- Re (space group P6_3/mmc), free-standing 1.78 nm thick (0001) film, number of atomic layers N = 8: r²SCAN (remark: not checked against measurements) excess energy over the bulk crystal (0 K) 0.280 eV/atom, excess energy per nominal surface area (0 K) 2.72 J/m²
- Ru2Si (space group Pnma), free-standing 0.87 nm diameter [100] nanowire, 24 atoms per repeat, as Ru16Si8: PBEsol on rescaled r2SCAN geometries (remark: not checked against measurements; partly reconstructed from the ideal cut) excess energy over the bulk crystal (0 K) 1.043 eV/atom, excess energy per nominal surface area (0 K) 2.81 J/m²
- Co (space group P63/mmc), free-standing 1.84 nm thick (11-20) film, 15 atomic layers: r2SCAN on rescaled PBEsol geometries (remark: not checked against measurements) excess energy over the bulk crystal (0 K) 0.174 eV/atom, excess energy per nominal surface area (0 K) 2.44 J/m²
- Ti (space group P63/mmc), free-standing 1.78 nm thick (10-11) film, 16 atomic layers, both faces Ti-terminated and cut 0.37 Å above the next layer: RPBE on rescaled r2SCAN geometries (remark: not checked against measurements) excess energy over the bulk crystal (0 K) 0.218 eV/atom, excess energy per nominal surface area (0 K) 1.76 J/m²
- Ta2N (space group P-3m1), free-standing 2.94 nm thick (0001) film, 18 atomic layers, both faces Ta-terminated and cut 1.26 Å above the next N layer: PBEsol on rescaled r2SCAN geometries (remark: not checked against measurements) excess energy over the bulk crystal (0 K) 0.181 eV/atom, excess energy per nominal surface area (0 K) 3.21 J/m²
- HfN (space group Fm-3m), free-standing 1.13 nm thick (100) film, number of atomic layers N = 5: r²SCAN (remark: not checked against measurements) excess energy over the bulk crystal (0 K) 0.211 eV/atom, excess energy per nominal surface area (0 K) 1.67 J/m²
- OsAl (space group Pm-3m), free-standing 0.45 nm diameter [111] nanowire, 6 atoms per repeat, as Al3Os3: r²SCAN (remark: not checked against measurements) excess energy over the bulk crystal (0 K) 2.018 eV/atom, excess energy per nominal surface area (0 K) 2.67 J/m²
- AlNb3 (space group Pm-3n), free-standing 0.64 nm thick (110) film, 7-atomic-layer slab, Nb-terminated on both sides, unrelaxed spacing of 0.92 Å to the subsurface Al layer: RPBE on rescaled r2SCAN geometries (remark: not checked against measurements) excess energy over the bulk crystal (0 K, surplus atoms referred to Al metal) 0.613 eV/atom, excess energy per nominal surface area (0 K, surplus atoms referred to Al metal) 1.77 J/m²
- Pt2Si (space group I4/mmm), free-standing 0.61 nm thick (112) film, 3 atomic layers: PBEsol on rescaled r2SCAN geometries (remark: not checked against measurements) excess energy over the bulk crystal (0 K) 0.512 eV/atom, excess energy per nominal surface area (0 K) 1.63 J/m²
- Si2Ta (space group P6_222), free-standing 0.97 nm diameter [10-10] nanowire, 42 atoms per unit cell, composition Ta14Si28: r²SCAN (remark: not checked against measurements; partly reconstructed from the ideal cut) excess energy over the bulk crystal (0 K) 0.799 eV/atom, excess energy per nominal surface area (0 K) 2.14 J/m²
- NW2 (space group I4_1/amd), free-standing 0.46 nm diameter [100] nanowire, 6 atoms per unit cell, composition W4N2: RPBE on rescaled r2SCAN geometries (remark: not checked against measurements; run without spin, though it may be magnetic) excess energy over the bulk crystal (0 K) 1.470 eV/atom, excess energy per nominal surface area (0 K) 2.22 J/m²
- Al3Pd2 (space group P-3m1), free-standing 1.03 nm thick (0001) film, 10-atomic-layer slab, Al-terminated on both sides, unrelaxed spacing of 1.02 Å to the subsurface Pd layer: r²SCAN (remark: not checked against measurements) excess energy over the bulk crystal (0 K) 0.304 eV/atom, excess energy per nominal surface area (0 K) 1.58 J/m²
- Al3Hf (space group I4/mmm), free-standing 0.79 nm diameter [110] nanowire, D0_22, 16-atom repeat unit (Al12Hf4): r²SCAN (remark: not checked against measurements; magnetic here, unlike the bulk, perhaps spuriously) excess energy over the bulk crystal (0 K) 0.977 eV/atom, excess energy per nominal surface area (0 K) 1.82 J/m²
- Si2W (space group I4/mmm), free-standing 2.95 nm thick (110) film, number of atomic layers N = 13: PBEsol on rescaled r2SCAN geometries (remark: not checked against measurements) excess energy over the bulk crystal (0 K) 0.145 eV/atom, excess energy per nominal surface area (0 K) 2.56 J/m²
- Al3Ru2 (space group I4/mmm), free-standing 2.86 nm thick (001) film, 20-atomic-layer slab, Al-terminated on both sides, unrelaxed spacing of 1.26 Å to the subsurface Ru layer: RPBE on rescaled r2SCAN geometries (remark: not checked against measurements) excess energy over the bulk crystal (0 K) 0.072 eV/atom, excess energy per nominal surface area (0 K) 1.18 J/m²
- Al3Cu2 (space group P-3m1), free-standing 0.5 nm thick (0001) film, 5-atomic-layer slab, Al-terminated on both sides, unrelaxed spacing of 0.95 Å to the subsurface Cu layer: r²SCAN (remark: not checked against measurements) excess energy over the bulk crystal (0 K) 0.477 eV/atom, excess energy per nominal surface area (0 K) 1.31 J/m²